r2SCAN ΔSCF gives an In atom (neighbours O at 2.16, 2.17, 2.20, 2.25 and 2.26 Å; H at 1.86 Å; nearest metal In at 3.16 Å; 1.86 Å from the defect) at interstitial H (charge -1; as H on metal; nearest metals In at 1.9 Å, In at 2.1 Å, In at 3.0 Å, Zn at 3.3 Å and Ga at 3.6 Å) in amorphous 4:2:3 indium-gallium-zinc oxide (remark: not checked against measurements; a learned potential made the glass; usually not the lowest form at this charge; without the cell's charged background, about 0.2 eV higher per unit of positive charge) a ΔBE(In 3d) relative to the In mean in the defect-free film of -0.42 eV.
r2SCAN ΔSCF gives an In atom (with a share of the trapped electrons; neighbours O at 2.06, 2.21, 2.29 and 2.31 Å; nearest metal Zn at 2.61 Å; 2.68 Å from the defect) at interstitial H (charge -1; as a hydroxyl; nearest metals Zn at 2.4 Å, Zn at 2.6 Å, Zn at 2.6 Å, Ga at 2.7 Å and In at 2.7 Å) in amorphous 1:1:4 indium-gallium-zinc oxide (remark: not checked against measurements; a learned potential made the glass; the structure isn't a minimum in HSE06; it may ionize in a larger cell; metals trap two of the electrons, and in HSE06 such forms are almost never as stable as charge +1; without the cell's charged background, about 0.2 eV higher per unit of positive charge) a ΔBE(In 3d) relative to the In mean in the defect-free film of -0.77 eV.
LAK ΔSCF on r2SCAN geometries predicts that an In atom (neighbours O at 2.00, 2.03, 2.15 and 2.20 Å; nearest metal Zn at 3.11 Å; 2.33 Å from the defect) at an O vacancy (charge +2; the missing O was bonded to 1 In, 1 Ga and 1 Zn; nearest metals In at 2.3 Å, Zn at 2.4 Å, Ga at 2.8 Å, In at 3.1 Å and Ga at 3.4 Å) in amorphous InGaZnO4 of low density (5.24 g/cm³) (remark: not checked against measurements; a learned potential made the glass; without the cell's charged background, about 0.2 eV higher per unit of positive charge) has a ΔBE(In 3d) relative to the In mean in the defect-free film of 1.17 eV.
r2SCAN ΔSCF gives an In atom (neighbours O at 2.08, 2.18, 2.19 and 2.22 Å; H at 1.76 Å; nearest metal In at 3.30 Å; 1.76 Å from the defect) at interstitial H (charge -1; as H on metal; nearest metals In at 1.8 Å, In at 2.0 Å, Ga at 2.8 Å, In at 3.1 Å and Zn at 3.2 Å) in amorphous 2:2:1 indium-gallium-zinc oxide (remark: not checked against measurements; a learned potential made the glass; usually not the lowest form at this charge; without the cell's charged background, about 0.2 eV higher per unit of positive charge) a ΔBE(In 3d) relative to the In mean in the defect-free film of 0.03 eV.
r2SCAN ΔSCF gives an In atom (neighbours O at 2.05, 2.14, 2.19, 2.20 and 2.54 Å; H at 1.86 Å; nearest metal In at 3.13 Å; 1.86 Å from the defect) at interstitial H (charge -1; as H on metal; nearest metals In at 1.9 Å, In at 1.9 Å, In at 2.7 Å, In at 2.7 Å and In at 3.4 Å) in amorphous In2O3 (remark: not checked against measurements; a learned potential made the glass; usually not the lowest form at this charge; includes a lasting rearrangement of the glass; without the cell's charged background, about 0.2 eV higher per unit of positive charge) a ΔBE(In 3d) relative to the In mean in the defect-free film of -0.43 eV.
HSE06 ΔSCF on r2SCAN geometries gives an In atom (neighbours O at 2.10, 2.12, 2.13, 2.31 and 2.41 Å; H at 1.82 Å; nearest metal Zn at 3.11 Å; 1.82 Å from the defect) at interstitial H (charge -1; as H on metal; nearest metals In at 1.8 Å, In at 2.0 Å, In at 2.9 Å, In at 2.9 Å and In at 3.0 Å) in amorphous In-Zn oxide (In:Zn = 1:1) (remark: not checked against measurements; a learned potential made the glass; usually not the lowest form at this charge; without the cell's charged background, about 0.2 eV higher per unit of positive charge) a ΔBE(In 3d) relative to the In mean in the defect-free film of -0.46 eV.
LAK ΔSCF on r2SCAN geometries gives an In atom (with a share of the trapped electrons; neighbours O at 2.14 and 2.43 Å; nearest metal Ga at 3.01 Å; 2.57 Å from the defect) at interstitial H (charge -1; as a hydroxyl; nearest metals Ga at 2.4 Å, Ga at 2.4 Å, In at 2.6 Å, In at 2.6 Å and Ga at 3.0 Å) in amorphous 1:3:2 indium-gallium-zinc oxide (remark: not checked against measurements; a learned potential made the glass; it may ionize in a larger cell; metals trap two of the electrons, and in HSE06 such forms are almost never as stable as charge +1; without the cell's charged background, about 0.2 eV higher per unit of positive charge) a ΔBE(In 3d) relative to the In mean in the defect-free film of -0.53 eV.
HSE06 ΔSCF on r2SCAN geometries gives an In atom (with a share of the trapped electrons; neighbours O at 2.16, 2.18, 2.35, 2.46 and 2.47 Å; nearest metal In at 2.81 Å; 4.37 Å from the defect) at interstitial H (charge -1; as a hydroxyl; nearest metals Ga at 2.3 Å, In at 2.4 Å, Zn at 2.7 Å, In at 2.7 Å and Zn at 2.8 Å) in amorphous 2:1:2 indium-gallium-zinc oxide (remark: not checked against measurements; a learned potential made the glass; it may ionize in a larger cell; metals trap two of the electrons, and in HSE06 such forms are almost never as stable as charge +1; without the cell's charged background, about 0.2 eV higher per unit of positive charge) a ΔBE(In 3d) relative to the In mean in the defect-free film of -0.74 eV.
LAK ΔSCF on r2SCAN geometries gives an In atom (with a share of the trapped electrons; neighbours O at 2.27, 2.28, 2.51 and 2.64 Å; nearest metal In at 2.96 Å; 1.62 Å from the defect) at an O vacancy (charge 0; the missing O was bonded to 2 In and 1 Zn; nearest metals In at 1.6 Å, In at 2.3 Å, Ga at 2.8 Å, Zn at 2.9 Å and Ga at 3.4 Å) in amorphous 3:2:1 indium-gallium-zinc oxide (remark: not checked against measurements; a learned potential made the glass) a ΔBE(In 3d) relative to the In mean in the defect-free film of 0.28 eV.
LAK ΔSCF on r2SCAN geometries gives an In atom (neighbours O at 2.08, 2.13, 2.15, 2.18 and 2.21 Å; H at 1.89 Å; nearest metal Zn at 3.13 Å; 1.89 Å from the defect) at an O vacancy holding one H (charge +1; as H on metal; the missing O was bonded to 4 In; nearest metals In at 2.2 Å, In at 2.3 Å, In at 2.5 Å, In at 2.7 Å and Zn at 2.9 Å) in a-InZnO (In:Zn = 5:1) (remark: not checked against measurements; a learned potential made the glass; without the cell's charged background, about 0.2 eV higher per unit of positive charge) a ΔBE(In 3d) relative to the In mean in the defect-free film of -0.28 eV.
r2SCAN ΔSCF gives an In atom (neighbours O at 2.00, 2.10, 2.12 and 2.21 Å; H at 1.96 Å; nearest metal In at 3.05 Å; 1.96 Å from the defect) at an O vacancy holding one H (charge +1; as H on metal; the missing O was bonded to 4 In; nearest metals In at 2.2 Å, In at 2.2 Å, In at 2.3 Å, In at 2.3 Å and In at 3.4 Å) in amorphous 10:1:1 indium-gallium-zinc oxide (remark: not checked against measurements; a learned potential made the glass; without the cell's charged background, about 0.2 eV higher per unit of positive charge) a ΔBE(In 3d) relative to the In mean in the defect-free film of 0.22 eV.
HSE06 ΔSCF on r2SCAN geometries predicts that an In atom (with a share of the trapped electrons; neighbours O at 2.08, 2.26, 2.32 and 2.40 Å; nearest metal Zn at 2.64 Å; 3.47 Å from the defect) at interstitial H (charge -1; as a hydroxyl; nearest metals Zn at 2.3 Å, Zn at 2.4 Å, In at 2.5 Å, Ga at 2.6 Å and Ga at 2.8 Å) in amorphous 1:1:2 indium-gallium-zinc oxide (remark: not checked against measurements; a learned potential made the glass; it may ionize in a larger cell; metals trap two of the electrons, and in HSE06 such forms are almost never as stable as charge +1; without the cell's charged background, about 0.2 eV higher per unit of positive charge) has a ΔBE(In 3d) relative to the In mean in the defect-free film of -0.99 eV.
LAK ΔSCF on r2SCAN geometries predicts that an In atom (with a share of the trapped electrons; neighbours O at 2.15, 2.20, 2.26, 2.37 and 2.51 Å; nearest metal Ga at 2.81 Å; 1.71 Å from the defect) at an O vacancy holding one H (charge -1; as H on metal; the missing O was bonded to 3 In and 1 Zn; nearest metals Ga at 1.7 Å, In at 1.7 Å, In at 2.5 Å, In at 2.9 Å and Zn at 3.2 Å) in amorphous 4:1:1 indium-gallium-zinc oxide (remark: not checked against measurements; a learned potential made the glass; metals trap two of the electrons, and in HSE06 such forms are almost never as stable as charge +1; without the cell's charged background, about 0.2 eV higher per unit of positive charge) has a ΔBE(In 3d) relative to the In mean in the defect-free film of -0.31 eV.
HSE06 ΔSCF on r2SCAN geometries gives a metal with a share of the trapped electrons at an O vacancy (charge 0) in amorphous 2:1:1 indium-gallium-zinc oxide (remark: not checked against measurements; a learned potential made the glass; some sites may ionize in a larger cell; some sites include a lasting rearrangement of the glass) an avg. ΔBE(In 3d) (29 In sites, vs. mean In BE of the defect-free film) of -0.31 eV, an In 3d binding energy minus its mean value in the defect-free film (minimum over 29 In sites) of -1.03 eV, a highest indium 3d binding-energy shift among the 29 sites occupied by indium, with that element's mean in the defect-free film taken as zero of 0.13 eV, an In 3d ΔBE spread (1σ over the 29 selected sites that are In) of 0.28 eV, an In 3d core-level shift (CLS) averaged over the 5 sites with 3 O as bonded neighbours and referenced to the mean In binding energy in the defect-free film of -0.29 eV and an In 3d core-level shift (CLS) averaged over the 16 sites with 4 O as bonded neighbours and referenced to the mean In binding energy in the defect-free film of -0.23 eV.
HSE06 ΔSCF on r2SCAN geometries gives an In atom (with a share of the trapped electrons; neighbours O at 2.10, 2.14, 2.16 and 2.32 Å; nearest metal In at 2.79 Å; 2.38 Å from the defect) at interstitial H (charge -1; as a hydroxyl; nearest metals Ga at 2.4 Å, In at 2.4 Å, Ga at 2.4 Å, In at 2.7 Å and Ga at 2.7 Å) in a-InGaO (In:Ga = 2:1) (remark: not checked against measurements; a learned potential made the glass; the structure isn't a minimum in HSE06; metals trap two of the electrons, and in HSE06 such forms are almost never as stable as charge +1; without the cell's charged background, about 0.2 eV higher per unit of positive charge) a ΔBE(In 3d) relative to the In mean in the defect-free film of -0.10 eV.
HSE06 ΔSCF on r2SCAN geometries gives an In atom (neighbours O at 2.05, 2.13, 2.19 and 2.26 Å; H at 1.82 Å; nearest metal In at 3.03 Å; 1.82 Å from the defect) at an O vacancy holding one H (charge +1; as H on metal; the missing O was bonded to 3 In and 1 Ga; nearest metals In at 2.0 Å, In at 2.2 Å, In at 2.3 Å, Ga at 2.8 Å and Zn at 3.2 Å) in amorphous 3:1:2 indium-gallium-zinc oxide (remark: not checked against measurements; a learned potential made the glass; without the cell's charged background, about 0.2 eV higher per unit of positive charge) a ΔBE(In 3d) relative to the In mean in the defect-free film of 0.48 eV.
r2SCAN ΔSCF on HSE06 geometries gives an In atom (bonded to 4 O at 2.07 to 2.25 Å; 2.3 Å from the defect's centre; 5.9 Å into the amorphous InGaZnO4 from the interface) at an O vacancy (charge +2; 6.4 Å into the amorphous InGaZnO4 from the interface) in a stack of Al2O3 on InGaZnO4 (both amorphous) (remark: atoms' shifts narrowly missed their lab check; one small model of the interface; includes a wider rearrangement of the stack; atoms move off their sites; the defect has rebonded away from its first site) a ΔE_B(In 3d) referenced to the average line position inside the a-InGaZnO4 layer without the defect of 0.87 eV.
r2SCAN ΔSCF gives sulfur on the phosphorus site (S_P) in indium phosphide (InP) (charge +1, atom: In with 3 P at 2.54 Å and 1 S at 2.65 Å, 2.6 Å from the defect) (remark: such values missed their lab check, which had only other elements; one k-point can split like atoms by about 0.3 eV) an In 3d core-level shift (CLS) referenced to the ideal bulk crystal of 0.58 eV, an initial-state contribution to the In 3d core-level shift relative to the perfect crystal of 0.52 eV and a final-state contribution to the In 3d core-level shift relative to the perfect crystal of 0.06 eV.
r2SCAN ΔSCF gives an In atom (with a share of the trapped electrons; neighbours O at 2.13, 2.25, 2.28 and 2.32 Å; nearest metal Zn at 2.62 Å; 4.24 Å from the defect) at interstitial H (charge -1; as a hydroxyl; nearest metals Zn at 2.5 Å, Zn at 2.5 Å, Zn at 2.6 Å, Zn at 2.6 Å and In at 2.7 Å) in a-InZnO (In:Zn = 1:2) (remark: not checked against measurements; a learned potential made the glass; it may ionize in a larger cell; metals trap two of the electrons, and in HSE06 such forms are almost never as stable as charge +1; without the cell's charged background, about 0.2 eV higher per unit of positive charge) a ΔBE(In 3d) relative to the In mean in the defect-free film of -0.38 eV.
HSE06 ΔSCF on r2SCAN geometries predicts that an In atom (with a share of the trapped electrons; neighbours O at 2.10, 2.14, 2.25 and 2.41 Å; nearest metal Ga at 2.60 Å; 4.86 Å from the defect) at interstitial H (charge -1; as a hydroxyl; nearest metals Ga at 2.5 Å, In at 2.5 Å, Ga at 2.6 Å, Ga at 3.0 Å and Ga at 3.0 Å) in amorphous 2:3:1 indium-gallium-zinc oxide (remark: not checked against measurements; a learned potential made the glass; it may ionize in a larger cell; metals trap two of the electrons, and in HSE06 such forms are almost never as stable as charge +1; without the cell's charged background, about 0.2 eV higher per unit of positive charge) has a ΔBE(In 3d) relative to the In mean in the defect-free film of -0.64 eV.
LAK ΔSCF on r2SCAN geometries predicts that an In atom (neighbours O at 2.09, 2.15, 2.17, 2.24 and 2.39 Å; H at 1.82 Å; nearest metal In at 3.20 Å; 1.82 Å from the defect) at interstitial H (charge -1; as H on metal; nearest metals In at 1.8 Å, In at 1.9 Å, Ga at 2.8 Å, Ga at 3.0 Å and Ga at 3.7 Å) in a-InGaO (In:Ga = 3:1) (remark: not checked against measurements; a learned potential made the glass; usually not the lowest form at this charge; without the cell's charged background, about 0.2 eV higher per unit of positive charge) has a ΔBE(In 3d) relative to the In mean in the defect-free film of -0.48 eV.